First-principles data

crystal; space group; case; theory; remark; result; measured
GeMg2O6Sn; R3, No. 146; applied [0001]–[11-20] shear of +1.5%; RPBE; doubtful: it includes the strain energy of another functional's geometry; energy relative to the unstrained cell 0.616 meV/atom; -
Co4NiSi10; R-3m, No. 166; +0.8% isotropic strain within the (10-10) plane; r2SCAN; -; "density of states within about 0.4 eV of the Fermi level 0.265 states/eV per atom; energy relative to the unstrained cell 1.625 meV/atom; mean in-plane stress, positive in tension 2.505 GPa"; -
Cr2K5O7Rb; Pc, No. 7; -; PBE+U; -; theoretical gap between filled and empty bands at the mesh's k-points, which can be wider than the band gap (0 if under 0.1 eV) 2.24 eV; -
ordered Ge0.5Si0.5O2; Cmmm, No. 65; -; LDA+U; without LO-TO splitting; top optical phonon 894 cm⁻¹; -
hexagonal SnTi3; -; external pressure of 12 GPa; PBEsol; -; volume 16.0 Å³ per atom; -
LaO6Sc2Y; Pm, No. 6; external pressure of 4.5 GPa; PBE; -; volume 13.3 Å³ per atom; -
copper gallium oxide; P3m1, No. 156; external pressure of 6 GPa; PBE; -; "lattice constant a 3.158 Å; lattice constant c 5.472 Å; density 5.806 g/cm³; mean distance to the nearest neighbour 1.899 Å; shortest distance from O to its first shell of neighbours 1.814 Å; longest distance from O to its first shell of neighbours 2.018 Å"; CuGaO2 (R-3m) at ambient pressure: density 6.034 g/cm³ (X-ray)
chromium oxybromide; -; sheet; LDA; -; net moment 1.00 μB per atom; -